Calculations on a neutral Mg interstitial in Mg₂CdZnS₄ (P3m1) (48-atom supercell, elemental reference states) with PET-OMat-S (machine-learned potential) yield a ΔE_f of 1.11 eV.
With LDA, we obtain for a neutral Sn-on-Ca antisite in Ca3CoIn3Sn2 (P-62m) (27-atom cell, from the pure elements) (remark: doubtful: it includes the strain energy of another functional's geometry) a ΔE_f of 1.19 eV.
With HSE06, we obtain for a neutral O vacancy (next to 1 Al) in Mg2InAl3O8 (C2/m) (28-atom cell, from the pure elements) (remark: doubtful: it includes the strain energy of another functional's geometry) a ΔE_f of 5.39 eV.
With MS-PBEl, we obtain for a neutral vacancy on the Pt sublattice (next to 4 Al and 8 Pt) in MgPt₆Al (P4/mmm) (32-atom supercell, elemental reference states) (remark: doubtful: it includes the strain energy of another functional's geometry) a ΔE_f of 1.96 eV.
With HSE06, we obtain for neutral antisite Si on the Ge sublattice (site 1 of 2) in GeSi₃C₃Sn (P3m1) (48-atom supercell, elemental reference states) (remark: doubtful: it includes the strain energy of another functional's geometry) a ΔE_f of -0.36 eV.
Calculations on a neutral vacancy on the B sublattice in MgB₂C₂ (Pnnm) (60-atom supercell, elemental reference states) with rMS-RPBEl (remark: doubtful: it includes the strain energy of another functional's geometry) yield a ΔE_f of 4.67 eV.
Calculations on a neutral Hf vacancy in HfZrTaSi6 (P2) (36-atom cell, from the pure elements) with SevenNet-0 (machine-learned potential) yield a ΔE_f of 2.99 eV.
With r2SCAN, we obtain for neutral antisite Hg on the In sublattice (next to 2 Hg and 4 Te) in In₄HgTe₃ (P2/c) (32-atom supercell, elemental reference states) a ΔE_f of 0.30 eV.